{"formula": "diamond cubic silicon", "case": "Y interstitial (Y(i)), lowest-energy configuration for each charge state", "xc": "hybrid DFT (HSE06)", "isotropic elastic dipole in charge state +3 with the Fermi level at the VBM (positive for lattice expansion) [eV]": 17.0}